DFT results

| Formula | Case | Method | Remark | Orders of magnitude in uptake-rate ratio, Mo(110) over hydroxylated SiC, at 250 °C | Orders of magnitude in uptake-rate ratio, Mo(110) over hydroxylated SiC, at 400 °C | Orders of magnitude in uptake-rate ratio, Mo(110) over hydroxylated SiC, at 550 °C |
|---|---|---|---|---|---|---|
| bare Mo(110) versus 4H-SiC(0001), with one OH on each top Si atom | initial uptake of MoCl5 after the inhibitor aniline (100 Pa; a layer with a one-molecule gap in each cell wherever it stays), 10 Pa precursor partial pressure | transition-state theory on rev-vdW-DF2//r²SCAN+rVV10 (no better than guessing on published processes) | this method missed its lab check on sticking probabilities; first steps on ideal surfaces, not a film's selectivity; this approach missed its lab check on selectivity; uptake on Mo(110) may be too high; uptake on hydroxylated SiC may be too high | 9.4 | 8.7 | 8.2 |